First-principles data

According to HSEsol, Rb2NaAlCl6 in Fm-3m has a strong-absorption onset (α = 10 μm⁻¹) of 7.274 eV, a R at 589 nm of 6.528 %, a RI at 589 nm of 1.686, a k (589 nm) of 0.000, a RI at 193 nm of 1.969 and a k (193 nm) of 0.066.